Simulation summary

r2SCAN on r2SCAN+rVV10 geometries gives a free-standing (011) slab of polar orthorhombic (Pca21) ZrO<sub>2</sub> with 8 cation layers (polar axis c, at -1.5% biaxial strain, with 1 × (OH⁻ added on the positive face and H⁺ added on the negative face) per 37 Å² cell) (remark: not checked against measurements; the bare film is only metastable) an energy change from the bare film (per pair of charges put on the faces, taking up H2O, negative if favorable) of -3.376 eV. r²SCAN gives lithium diffusion via vacancies in hexagonal TiB<sub>2</sub> (titanium diboride) in P6/mmm, hexagonal (on Ti's site, paired with a vacancy of Ti) a Bader charge of Li (at the transition state) of 0.85 e, a magnetic moment of Li (at the transition state) of 0 μB, a relaxation volume (at the transition state) of 3.2 Å³, a shortest Li-B distance (at the transition state) of 2.19 Å and a shortest Li-Ti distance (at the transition state) of 2.46 Å. r²SCAN gives an H atom (neighbours In at 1.89 Å (which has 5 O), In at 2.20 Å (5 O); nearest O at 2.53 and 2.66 Å) at interstitial H (charge -1; as H on metal; nearest metals In at 1.9 Å, In at 2.2 Å, Ga at 2.8 Å, Zn at 2.9 Å and In at 2.9 Å) in amorphous In-Ga-Zn oxide (In:Ga:Zn = 3:1:1) (remark: such values missed their lab check, which had only other elements; a learned potential made the glass; usually not the lowest form at this charge) a quadrupole coupling C_Q of ²H of 0.031 MHz and a field-gradient asymmetry η of 0.54. HSE06 on r2SCAN geometries gives the recoil ejection of O from the surface of fluorinated bixbyite In2O3(111), with 10.1 F per nm² (kick along the outward normal to the O atom, which has 3 O-In bonds to the surface and lies 1.27 Å below the highest atom, 1.78 nm² cell at 0 K) (remark: not checked against measurements) a frozen-atom removal energy (to take neutral O far away with every atom frozen) of 6.27 eV. r2SCAN+rVV10 gives the band of the Si-H stretch of SiH bonded to three Si (4 modes per cell) beside the reacting site before the step SiCl4(g) → SiCl3* + Cl* (at two bonded surface atoms (bare Si and bare Si)) on Si(110) slab with H atoms on the remaining surface sites (1.3 nm² cell) a harmonic wavenumber (intensity-weighted mean) of 2146 cm-1, an anharmonic wavenumber (Morse estimate) of 2065 cm-1 and a harmonic wavenumber with D in place of H of 1543 cm-1. HSE06 predicts that iron at the gallium position next to fluorine at the oxygen position in β-gallium sesquioxide in C2/m, monoclinic (charge 0, spin 2, on the O site with 3 Ga at a mean 1.91 Å and the Ga site with 6 O at a mean 2.00 Å, about C1 symmetry, nucleus: O with 3 Ga at 1.86 to 2.01 Å and 1 Fe at 2.19 Å, 2.19 Å from the atom with the most spin, mean of 2 alike) has a principal ¹⁷O hyperfine value (smallest in size) of -7.30 MHz, a principal ¹⁷O hyperfine value (middle in size) of -7.69 MHz, a principal ¹⁷O hyperfine value (largest in size) of -12.7 MHz and a core-polarization part of the isotropic ¹⁷O hyperfine coupling of 1.00 MHz. r2SCAN+rVV10 gives a shorted metal-ferroelectric-metal structure of Pca2_1 Hf<sub>0.5</sub>Zr<sub>0.5</sub>O<sub>2</sub>(001) with Mo(110) as top and bottom electrodes (8 cation planes thick, ordered alloy, bcc Mo strained to fit the film, abrupt single-domain model, polarization counted from cubic fluorite, with Ru in place of the metal of the electrode's first plane at its top interface, polarized toward the top interface, at the interface that the polarization points toward) (remark: not checked against measurements; an electrode reconstructed) a distance from the film's outermost cations to the electrode's first plane of 2.44 Å, a buckling of the electrode's first plane of 0.37 Å, a Bader charge of the nearer half of the electrode of -1.60 e/nm², a mean Bader charge of the film's outermost O of -1.24 e and a greatest height of the film's O beyond its outermost cations of 0.55 Å. r2SCAN molecular dynamics predicts that the recoil ejection of HfF from the surface of fluorinated m-HfO<sub>2</sub>(001) with 7.6 bridging F nm⁻², plus 5.7 nm⁻² O → 2 F replacements (kick along the outward normal to the group HfF as a whole, which has 2 Hf-O and 5 Hf-F bonds to the surface and whose Hf lies 1.61 Å below the highest atom, 1.06 nm² cell at 0 K) (remark: not checked against measurements; may be off, as the trajectory didn't conserve energy well; the threshold for a recoil of one of its atoms alone could be quite different) has a threshold recoil energy (at which the Hf leaves as HfF4) of 7.43 eV. r2SCAN on r2SCAN+rVV10 geometries gives a C atom (in a molecule with no bond to the surface; bonded to 2 H, C and Ga; one of 3 alike) of intact adsorbed GaEt3 on bare Rh(111) (coverage 1.01 per nm²) (remark: at best metastable, as a reacted form is lower; a charge-transfer final state, so the main line may lie higher) a Bader charge of C (with the core hole, counting its charge) of -1.22 e and an adsorbate's gain of Bader electrons with the core hole (which overstates the charge transfer) of 0.46. HSE06 gives a missing nitrogen atom next to calcium at the aluminum position in wurtzite aluminium nitride in P6<sub>3</sub>mc, hexagonal (in its lowest form at each charge) (remark: not checked against measurements) a transition level above the valence band top at a hydrostatic volume change of -1.5% (+2/+1) of 1.435 eV, a transition level above the valence band top at a hydrostatic volume change of +1.5% (+2/+1) of 1.508 eV, a transition level above the valence band top at -2% biaxial strain in the (001) plane (+2/+1) of 1.587 eV, a transition level above the valence band top at +2% biaxial strain in the (001) plane (+2/+1) of 1.375 eV, a transition level above the valence band top at -1% strain under uniaxial stress along [100] in the most favourable orientation (+2/+1) of 1.474 eV and a transition level above the valence band top at +1% strain under uniaxial stress along [100] in the most favourable orientation (+2/+1) of 1.446 eV. r2SCAN+rVV10 predicts that polar orthorhombic (Pca21) ZrO<sub>2</sub> with Al on 12.5% of the cation sites and compensating vacancies on 3.12% of the O sites (clamped to the polar phase's (001) plane at +2% biaxial strain, in its own lowest orientation, one quasi-random Zr28Al4O62 cell) (remark: the best-oriented polar phase is strongly distorted) has a volume per cation site of 34.07 Å³ and a mean in-plane stress (positive if tensile) of 4.5 GPa. G0W0@ωB97X-D3(BJ)//ωB97X-D3(BJ) predicts that gaseous AuF2 (name: gold difluoride) (remark: not checked against measurements) has a binding energy of occupied level 7 (counted from the highest, with levels of like energy grouped) of 14.1 eV, a binding energy of occupied level 8 (counted from the highest, with levels of like energy grouped) of 14.6 eV, a binding energy of occupied level 9 (counted from the highest, with levels of like energy grouped) of 14.7 eV, a binding energy of occupied level 10 (counted from the highest, with levels of like energy grouped) of 14.9 eV, a binding energy of occupied level 11 (counted from the highest, with levels of like energy grouped) of 15.5 eV and a binding energy of occupied level 12 (counted from the highest, with levels of like energy grouped) of 16.4 eV. RPBE//rev-vdW-DF2 gives the decomposition of chemisorbed or physisorbed AlH(CH<sub>3</sub>)Cl to surface-bound AlH(CH<sub>3</sub>) and Cl on Al/Ru-terminated RuAl(110) an activation barrier from the adsorbed reactant of 0.13 eV and an energy of the transition state relative to the gas-phase reactant of -1.98 eV. PBEsol ΔSCF on r2SCAN+rVV10 geometries predicts that an N atom (in NH2; bonded to 2 H, and to 2 Zn of the surface) of the adsorbed product of the step OH* + NH3 → NH2* + H2O on hydroxylated wurtzite ZnO(0001) surface with 5.6 OH per nm² in bridge sites (coverage 0.92 per nm²) (remark: the slab has an unscreened polarization field; the slab's own field lowers the top's lines by roughly 0.2 eV against the substrate's; the product may have lower forms) has a core-level N 1s binding energy (from the vacuum level of the adsorbate-free surface, calibrated to one measured line) of 401.35 eV. r2SCAN on r2SCAN+rVV10 geometries gives a surface Ti atom (bonded to 5 O, and to Cl of the adsorbate; 0.8 Å below the adsorbate-free surface's top heavy atom; one of 3 alike) beside intact adsorbed HfCl4 on bare, unpassivated (101) surface of the anatase polymorph of TiO<sub>2</sub> (coverage 0.86 per nm²) a Bader charge of Ti (ground state) of 2.28 e and a range of the initial-state Ti 2p3/2 shifts over the like atoms (highest less lowest) of 0.17 eV. HSE06 gives a near-interface Si vacancy in SiO<sub>2</sub>/Si<sub>0.5</sub>Ge<sub>0.5</sub>(001) with the Si<sub>0.5</sub>Ge<sub>0.5</sub> strained to match Si (2.2 Å into the Si0.5Ge0.5 from interface 1, at a site bonded to 2 Ge + 2 Si, Fermi level at the VBM of Si0.5Ge0.5, against Si) (remark: one site in one model; not converged with the cell's size; not checked against measurements) a formation energy (charge 0) of 1.89 eV. HSE06 predicts that V_O + H near the interface of a-La<sub>2</sub>O<sub>3</sub> on a-HfO<sub>2</sub> (0.5 Å into the amorphous HfO2 from interface 1) (remark: one site in one model; the passivant doesn't stay bonded at the defect) has a net spin moment (charge state +3) of 0.00 μB, a length of the H atom's shortest bond, to O (charge state +3) of 1.007 Å and an intrinsic atomic orbital (IAO) charge of the H atom (charge state +3) of 0.35 e. DD-PBE0 on HSE06 geometries gives phosphorus at the nitrogen position next to manganese at the gallium position in wurtzite gallium mononitride in P6<sub>3</sub>mc, hexagonal (charge +1, spin 3/2, about Cs symmetry, nucleus: Ga with 3 N at 1.92 to 1.93 Å and 1 P at 2.25 Å, 3.72 Å from the atom with the most spin, mean of 2 alike) a quadrupole coupling eQVzz/h of ⁶⁹Ga of 12.0 MHz and a net spin on the atom (in its Voronoi cell) of 0.008 electrons. r2SCAN+rVV10 predicts that an individual Fe adatom on the Ru(0001) slab with all fcc sites occupied by H atoms has a distance to the nearest H atom (at its lowest site) of 1.81 Å, a height above the clean surface's outermost atom (at its lowest site) of 0.81 Å, a Bader charge (at its lowest site) of 0.70 e and a magnitude of its Hirshfeld spin moment (at its lowest site) of 3.30 μB. r²SCAN gives an As vacancy near the interface of pseudomorphic In0.5Al0.5As on In0.5Ga0.5As(001) (3.7 Å into the In0.5Ga0.5As from interface 1, at a site bonded to 2 Ga + 2 In, Fermi level at the VBM of In0.5Ga0.5As, against grey As) (remark: one site in one model; not checked against measurements) a formation energy (charge +3) of 3.33 eV, a formation energy (charge +1) of 2.29 eV, a formation energy (charge 0) of 2.80 eV and a formation energy (charge -2) of 4.17 eV. r²SCAN gives hafnium diffusion via vacancies in hexagonal TaN (tantalum(III) nitride) in P-62m, hexagonal (on Ta's site, paired with a vacancy of Ta) (remark: not checked against measurements; may not be converged with the cell's size) a solute-vacancy binding energy (positive if they attract) of -0.21 eV. r²SCAN gives H_i defect in amorphous Sn-Zn oxide, cation ratio Sn:Zn = 1:1 (charge +1, as a hydroxyl whose O is bonded to Sn at 2.03 Å, Zn at 2.07 Å, Zn at 2.19 Å, with the next O 1.58 Å from H) (remark: a learned potential made the glass; this method's wavenumbers just missed their lab check) a harmonic O-H stretch wavenumber of 2735 cm-1, a O-H bond length of 1.018 Å and a Bader charge of H of 0.63 e. rev-vdW-DF2 on r2SCAN+rVV10 geometries predicts that the reaction Si-CH3 + HBr → Si-Br + CH4 of one molecule with one Si-CH3 bond in organosilicate glass (SiCOH) with one methyl group to each Si (modelled as Si22C22O33H66) (at one 1.85 Å bond picked for a low product, with the attacked Si bonded to 2 O and 2 C, and the leaving C to 3 H and 1 Si at angles of 111°, 111° and 112° to the bond) (remark: not checked against measurements; the glass is a bond-switching model) has an energy of the molecule beside the bond before it reacts (relative to the free gas and the empty glass) of -0.31 eV. DD-r2SCAN gives sulfur at a substitutional site next to boron at a substitutional site in α-germanium (net spin 0 μB at charge +1 and 1 μB at charge 0) (remark: such values missed their lab check) a relaxation energy (charge +1, from the geometry of charge 0) of 0.24 eV, a Huang Rhys factor (charge +1, from the geometry of charge 0) of 17, an effective phonon energy (charge +1, along the +1/0 configuration coordinate) of 14 meV, a relaxation energy (charge 0, from the geometry of charge +1) of 0.09 eV, a Huang Rhys factor (charge 0, from the geometry of charge +1) of 7.0 and an effective phonon energy (charge 0, along the +1/0 configuration coordinate) of 13 meV.